PBEsol+DMFT gives Sr2Pt4NiGe3 in P-4m2 a largest persistent d-electron local moment in the paramagnet of 0.380 μB and a maximum short-time (τ = 0) d-shell moment of 1.023 μB.
r2SCAN predicts that the (100) surface of EuZn2Sn2 in P4/nmm (9.1 Å film) has a near-Fermi-level density of states (DOS, window half-width ≈ 0.2 eV) of 0.458 states/eV per atom, a spin polarization P close to the Fermi level of 47.44 % and a max. atomic spin moment ms of 6.968 μB.
LDA predicts that the (110) surface of Bi2 O6 Se1 in Ccce, orthorhombic (10.7 Å film) (remark: doubtful: it includes the strain energy of another functional's geometry) has a surface energy of 0.45 J m⁻².
PBEsol gives ordered In0.6Ga0.4P in I-4m2, tetragonal a compression modulus of 73 GPa.
HSE06 predicts that the (100) surface of NiAg2Cu4 in I4mm (6.9 Å film) has a calculated VBM–CBM gap of 0.00 eV.
r2SCAN gives a substitutional P impurity at the Si site (P_Si) (site 6 of 8) in Ge1 Si8 Sn3 in P3m1, trigonal (1 in 24) (remark: doubtful) a M_tot per cell of 0.333 μB and a max. atomic spin moment ms of 0.015 μB.
PBEsol gives Ba2TmNbO6 in Fm-3m a lattice parameter a of 8.366 Å.
optPBE-vdW predicts that ordered Ga0.8Al0.2P0.2Sb0.8 in Imm2, orthorhombic (remark: doubtful: it includes the strain energy of another functional's geometry) has a formation enthalpy of -0.19 eV per atom.
mBEEF gives Al6 Fe1 in Cmcm, orthorhombic a reflectance R at λ = 589 nm of 60.16 %, an index of refraction n for 589 nm light of 4.603, an imaginary refractive index (589 nm) of 3.851, an index of refraction n for 193 nm light of 0.535 and an imaginary refractive index (193 nm) of 2.630.
r2SCAN predicts that a substitutional Cu impurity at the Co site (Cu_Co) in Co3 Hf2 Mn1 in R-3m, rhombohedral (1 in 12) has a ΔE_sub of 0.47 eV.
r2SCAN predicts that a substitutional Ta impurity at the W site (Ta_W) in Cl6 Rb1 W1 in R-3m, rhombohedral (1 in 4) (remark: doubtful: the cells may be in different spin or electronic states, so their differences needn't come from the stated change) has a near-Fermi-level density of states (DOS, window half-width ≈ 0.4 eV) of 0.705 states/eV per atom.
r2SCAN predicts that the (110) surface of Al1 Fe2 in I41/amd, tetragonal (6.3 Å film) has a net magnetization of 1.73 μB per atom.